Calculated properties

Pd$_3$La$_3$Ge in Imm2, (010) surface plane, 4.3 Å slab by HSE06 -> calculated bandgap energy 0.00 eV
ordered LaZn$_3$Si$_{0.5}$Ge$_{0.5}$ in Amm2 by r2SCAN+SOC -> formation enthalpy -0.52 eV/atom
CaP in P-62m, substitutional Sn on the P site (site 1 of 2), 1 of 18 replaced by r2SCAN+rVV10 (remark: doubtful) -> total spin moment m$_s$ of the cell 0.499 μB, maximum site-projected spin moment 0.073 μB
RuTlF6 in R-3m, (11-20) surface, 7.7 Å film by HSE06 (remark: doubtful: it includes the strain energy of another functional's geometry) -> specific surface energy 0.04 J/m2
ReCrRh$_6$As$_8$ in Cm by r2SCAN (remark: doubtful: it includes the strain energy of another functional's geometry) -> Rh$_3$ReAs$_4$–Rh$_3$CrAs$_4$ mixing energy (Pm endmembers as reference) -8.267 meV per atom
Ti3C2Si in P63/mmc by TM -> electronic DOS in a window of about ±0.4 eV centered on the Fermi energy 0.301 states/eV per atom
LaPd2Sn2 in C2/m by TM -> electronic DOS in a window of about ±0.2 eV centered on the Fermi energy 0.530 states/eV per atom
HgRbF$_2$Br in P2$_1$/m by HISS -> calculated direct band gap 4.511 eV
PbSn$_3$Ca$_2$Sr$_2$Te$_8$ in C2/m by HSE06 -> calculated bandgap energy 1.66 eV
In$_2$Ag$_3$Ca$_2$ in C2/m, (100) surface plane, 15.3 Å slab by r2SCAN -> WF 3.39 eV
1T-VS$_2$ in P-3m1, substitutional Sn on the vanadium site, 1 of 9 replaced by rVV10 -> unit cell dimension a 3.346 Å, cell parameter along the c axis 5.706 Å, doped-site bond distance d$_{avg}$, averaged over the 6 nearest neighbours 2.558 Å, relative change in volume per atom 4.267 %
BiYLa$_2$Te$_2$ in C2 by PBEsol -> electronic DOS in a window of about ±0.4 eV centered on the Fermi energy 0.575 states/eV per atom, isotropic shear modulus μ (Hill approximation) 28.03 GPa, Hill-averaged Young's modulus 72.84 GPa, Y$_3$BiTe$_2$–La$_3$BiTe$_2$ mixing energy (Immm endmembers as reference) 9.803 meV per atom, Poisson's ratio (Voigt–Reuss–Hill average) 0.299, polycrystalline longitudinal sound velocity 3.690 km s⁻¹
Y2Ir4Ge3Si in P-4m2, neutral Si vacancy, 40-atom cell, from the pure elements by PBEsol -> energy of formation 2.47 eV
In2Po5, Zn substituting for In in a sheet, 1 in 10 by r2SCAN -> calculated largest spacing between adjacent energy levels near the Fermi level 1.178 eV, calculated energy gap between occupied and unoccupied states 0.000 eV
In$_2$Zr$_6$N in Fm-3m by PBEsol -> formation enthalpy -0.64 eV/atom
TaNb2Ir in P42/mmc, neutral Ta vacancy, 32-atom cell by r2SCAN -> avg. 1NN radial relaxation around the defect (+ outward, − inward) -0.030 Å, maximum host-atom displacement Δr$_{max}$ 0.177 Å
ZrTiTe6 in P-1 by r2SCAN+D3(BJ) -> atomic volume 28.3 Å³ per atom
In$_4$AuPd$_3$Ba$_2$ in C222, substitutional Sr on the Ba site, 1 of 6 replaced by rev-vdW-DF2 (remark: doubtful: it includes the strain energy of another functional's geometry) -> substitution energy 0.09 eV
ZnAu in P2$_1$3, neutral interstitial H, 32-atom supercell by PBEsol -> electronic DOS in a window of about ±0.4 eV centered on the Fermi energy 0.205 states/eV per atom
InGa4AlAs2N4 in P1 by HSE06 -> calculated bandgap energy 1.68 eV
Mn4Ir2Co4NiPdGa4 in I-42m by PBEsol -> formation enthalpy -0.27 eV/atom
WSi2C3 in P3m1, P substituting for C (next to 4 Si), 1 in 12 by r2SCAN -> electronic DOS in a window of about ±0.4 eV centered on the Fermi energy 0.304 states/eV per atom
GaAu$_5$Ba$_2$, slab cut parallel to the (100) plane, slab thickness of about 10 Å, indexed in the ordered cell, Au atoms nearest the surface replaced with Zn by HSE06 -> calculated bandgap energy 0.00 eV
BiMnCa$_2$O$_6$ in C2/m, (010) surface plane, 5.6 Å slab by r2SCAN (remark: not the ground state) -> average nearest-neighbor distance 1.968 Å, slab thickness d between the centres of the outermost atoms 4.478 Å, minimum nearest-neighbour distance 1.664 Å